According to HSE06-D3(BJ)//r²SCAN+rVV10, the reaction Ga(Me2amd)2* + F* + H(Me2amd)(g) → Ga(Me2amd)3* + HF(g) (Me2amd = N,N'-dimethylacetamidinate) at a top Ga atom (originally bonded to 3 N and 3 F) on 3/4-ML F-covered GaN(0001) (ML = one F per top Ga) (1.40 nm² cell) (remark: not checked against measurements; a state may be metastable; the polar slab has an unscreened field) has a ΔE_uptake of the ligand of 0.13 eV.

According to r2SCAN meta-GGA, K at the Ga position in ordered Ga₀.₇₅Al₀.₂₅P (space group #215) (an ordered alloy) (remark: this charge state isn't settled) has a nearest-neighbour K–P distance, charge state +1 of 2.82 Å and a K off-site displacement, q = +1 of 0.64 Å.

At the HSE06 on r²SCAN geometries level, an O atom (bonded to 1 In, 1 Ga and 1 Zn; 2.90 Å from the defect) at an O vacancy with one H 2.8 Å away (charge -1; as H on metal; the missing O was bonded to 2 Ga and 2 Zn; the metals nearest to the vacant site are Ga at 1.5 Å, Ga at 1.6 Å, Zn at 2.5 Å, Zn at 2.8 Å and Ga at 3.6 Å) in a-InGaZnO₄ at a low density of 5.24 g/cm³ (remark: such values missed their lab check; a learned potential made the glass; metals trap two of the electrons, and in HSE06 such forms are almost never as stable as charge +1) shows a NQCC C_Q for ¹⁷O of 4.23 MHz.

At the r2SCAN meta-GGA level, an O interstitial defect in zinc-blende indium phosphide (charge 0, C1 but nearly Cs symmetry, local vibrational mode: the highest of 5 found about its light atoms, mainly a stretch of P-O) (remark: the defect has a further local mode, which wasn't calculated) shows a harmonic frequency of 955 cm⁻¹, a harmonic mode frequency ω (64-site supercell, Brillouin zone sampled at one point) of 958 cm⁻¹ and a harmonic vibrational frequency with ¹⁸O substituted for ¹⁶O at the defect O atom of 915 cm⁻¹.

At the r²SCAN+rVV10 level, the band of the antisymmetric P-H stretch of PH2 bonded to Ge (one mode per cell) at the reacting site after the step PH3(g) → PH2* + H* (at the two atoms of one dimer (bare Ge and bare Ge)) on clean Si(001)-2×1 (2.4 nm² cell) (remark: not checked against measurements; the product may have lower forms) shows an IIR per cell (E ⊥ surface) of 2.4 km/mol.

At the HSE06 hybrid DFT level, a H interstitial defect in alpha-quartz germanium dioxide (space group #152) (net spin 1 μB at charge 0 and 0 μB at charge -1) (remark: one charge is never the lowest (negative U)) shows a mass-weighted atomic displacement between the relaxed 0 and -1 charge states of 9.29 amu^½ Å and a largest atomic displacement between the 0 and -1 charge states of 0.88 Å.

According to HISS, Mg on Si's site next to P on Si's site in α-quartz SiO2 (space group P3221) (net spin 1 μB at charge -2 and 0 μB at charge -3) (remark: one charge is never the lowest (negative U); the pair isn't bound at some charges; an unsure charge correction) has a mass-weighted atomic displacement between the relaxed -2 and -3 charge states of 6.56 amu^½ Å and a largest atomic displacement between the -2 and -3 charge states of 1.16 Å.

According to r²SCAN+rVV10, a monolayer of SnS-type PbSnS₂ whose upper sublayer holds Sn and S and whose lower sublayer holds Pb and S (second-lowest form kept from a search in a 2×2 cell, on the polar form's lattice, space group Cmm2) (remark: not checked against measurements; only roughly relaxed, and may have returned to the polar or another known form) has a total energy minus that of the polar form of 8.00 meV per 4-atom cell, a magnitude of the vacuum-level offset between its two sides of 0.88 V and a thickness between the outermost atomic planes of 2.89 Å.